Simulation summary

We ran DD-RSH-CAM on Cl4 Li2 Mg1 (#65) and found that its computed excess of the least direct gap over the band gap by DD-RSH-CAM is 0.00 eV.
When Cl3 Ga1 Mg1 (#148) is calculated with DD-RSH-CAM with spin-orbit coupling, the computed excess of the least direct gap over the band gap by DD-RSH-CAM is 0.13 eV.
When SrHF (P42/mmc) is calculated with DD-RSH-CAM with spin-orbit coupling, the computed excess of the least direct gap over the band gap by DD-RSH-CAM is 0.08 eV.
We ran DD-RSH-CAM with spin-orbit coupling on Cs1 I2 K1 (#225) and found that its computed excess of the least direct gap over the band gap by DD-RSH-CAM is 0.00 eV.
When Na2SnCl6 (R-3) is calculated with DD-RSH-CAM with spin-orbit coupling, the computed excess of the least direct gap over the band gap by DD-RSH-CAM is 0.00 eV.
We ran DD-RSH-CAM on Na5C2H3Cl5 (#10) and found that its computed excess of the least direct gap over the band gap by DD-RSH-CAM is 0.00 eV.